DFT results

With PBEsol, we obtain for rock-salt InSe (space group Fm-3m) (+3% uniaxial strain along [001], other dimensions held) (remark: without LO-TO splitting) a highest-frequency Γ mode without LO–TO splitting of 103 cm⁻¹. When unstrained InSe (γ (3R), R3m) is measured, the highest zone-centre phonon is 225 cm⁻¹ (single crystal, A1 nonpolar mode, Raman scattering).